Simulation summary

Calculations on a (111) film of Mn3Sb (about 9 Å thick, with Rh for the outermost Mn) with GGA-PBEsol yield an electronic density of states near the Fermi level (within about 0.2 eV) of 0.888 states/eV per atom, a spin polarization ratio near the Fermi energy of 18.83 % and a maximum site-projected spin moment of 2.334 μ_B.
With r2SCAN+rVV10, we obtain for the (010) surface of Sc2Fe2CSn2 [C2/m] (8.4 Å film) an electronic density of states near the Fermi level (within about 0.2 eV) of 0.454 states/eV per atom, a spin polarization ratio near the Fermi energy of -7.27 % and a maximum site-projected spin moment of 2.662 μ_B.
With r2SCAN+D3(BJ)+SOC, we obtain for the (110) surface of MgZrPtPd [F-43m] (11.4 Å film) (remark: doubtful) an electronic density of states near the Fermi level (within about 0.2 eV) of 0.596 states/eV per atom.
Calculations on Al₂GaMg₂ [P2/m, #10] with GGA-PBEsol yield an electronic density of states near the Fermi level (within about 0.2 eV) of 0.392 states/eV per atom.
With r²SCAN, we obtain for the (11-20) surface of Ti2Co3Al2 [R3m] (4.1 Å film) (remark: doubtful) an electronic density of states near the Fermi level (within about 0.2 eV) of 0.750 states/eV per atom, a spin polarization ratio near the Fermi energy of -7.79 % and a maximum site-projected spin moment of 1.741 μ_B.
Calculations on Zn₄CuAu₂ [R3̄m, #166] with OFR2 yield an electronic density of states near the Fermi level (within about 0.2 eV) of 0.274 states/eV per atom.
With SCAN+rVV10, we obtain for the Ir₂Ti(010) surface [Cmmm, #65] (film 11.8 angstroms in thickness) an electronic density of states near the Fermi level (within about 0.2 eV) of 0.732 states/eV per atom.
Calculations on the (001) surface of MgScZn3 [Cmcm] (4.3 Å film) with r²SCAN yield an electronic density of states near the Fermi level (within about 0.2 eV) of 0.783 states/eV per atom.
With SG4, we obtain for the AlAg₃(112̄0) surface [R3̄m, #166] (film 5.8 angstroms in thickness) (remark: doubtful) an electronic density of states near the Fermi level (within about 0.2 eV) of 0.395 states/eV per atom.
With r²SCAN, we obtain for the BaSbAs(112̄0) surface [P3m1, #156] (film 14.4 angstroms in thickness) an electronic density of states near the Fermi level (within about 0.2 eV) of 0.435 states/eV per atom.
Calculations on the MoV₃(110) surface [Cmcm, #63] (film 9.8 angstroms in thickness) with r2SCAN+D3(BJ)-ATM yield an electronic density of states near the Fermi level (within about 0.2 eV) of 1.306 states/eV per atom.
With r²SCAN, we obtain for the VCo(110) surface [Pm3̄m, #221] (film 12.1 angstroms in thickness) (remark: doubtful) an electronic density of states near the Fermi level (within about 0.2 eV) of 0.745 states/eV per atom, a spin polarization ratio near the Fermi energy of 9.41 % and a maximum site-projected spin moment of 1.797 μ_B.
Calculations on the CaSrBa₂(110) surface [F4̄3m, #216] (film 16.6 angstroms in thickness) with r²SCAN (remark: doubtful) yield an electronic density of states near the Fermi level (within about 0.2 eV) of 1.463 states/eV per atom.
With HSE, we obtain for the UPTe(100) surface [I4/mmm, #139] (film 6.0 angstroms in thickness) an electronic density of states near the Fermi level (within about 0.2 eV) of 0.304 states/eV per atom, a spin polarization ratio near the Fermi energy of 15.91 % and a maximum site-projected spin moment of 2.082 μ_B.
Calculations on the Ag₆Pd₇(101̄1) surface [R3̄m, #166] (film 13.3 angstroms in thickness) with HSE12s yield an electronic density of states near the Fermi level (within about 0.2 eV) of 0.399 states/eV per atom.
Calculations on the Ni₃Mn(0001) surface [R3̄m, #166] (film 10.1 angstroms in thickness) with HSE yield an electronic density of states near the Fermi level (within about 0.2 eV) of 0.311 states/eV per atom, a spin polarization ratio near the Fermi energy of -35.47 % and a maximum site-projected spin moment of 4.115 μ_B.
Calculations on the AgMo₃(010) surface [Cmmm, #65] (film 4.3 angstroms in thickness) with r2SCAN+rVV10 yield an electronic density of states near the Fermi level (within about 0.2 eV) of 0.795 states/eV per atom.
With GGA-PBEsol, we obtain for the Sn₂RhZnSr(100) surface [P4/nmm, #129] (film 9.1 angstroms in thickness) an electronic density of states near the Fermi level (within about 0.2 eV) of 0.555 states/eV per atom.
With HSE03, we obtain for the AlB2-type hafnium diboride(101̄1) surface (film 19.2 angstroms in thickness) an electronic density of states near the Fermi level (within about 0.2 eV) of 0.135 states/eV per atom.
Calculations on the Cu₂La₄O(100) surface [I4/mmm, #139] (film 7.4 angstroms in thickness) with HSE yield an electronic density of states near the Fermi level (within about 0.2 eV) of 0.834 states/eV per atom.
Calculations on V [Im-3m] with DFT-LDA yield an electronic density of states near the Fermi level (within about 0.2 eV) of 1.762 states/eV per atom and a mean carrier speed at the Fermi energy of 4.065 10⁵ m/s.
Calculations on the InCuY₄(010) surface [P2₁/m, #11] (film 10.4 angstroms in thickness) with HSE yield an electronic density of states near the Fermi level (within about 0.2 eV) of 0.759 states/eV per atom.
Calculations on the Ir₂RhTe₆(110) surface [C2/m, #12] (film 7.9 angstroms in thickness) with r²SCAN yield an electronic density of states near the Fermi level (within about 0.2 eV) of 0.621 states/eV per atom.
Calculations on a (101) slab of PdCo₂Fe₂ (slab thickness of about 11 Å, surface indexed in the ordered cell) with N12 yield an electronic density of states near the Fermi level (within about 0.2 eV) of 0.884 states/eV per atom, a spin polarization ratio near the Fermi energy of -59.53 % and a maximum site-projected spin moment of 2.850 μ_B.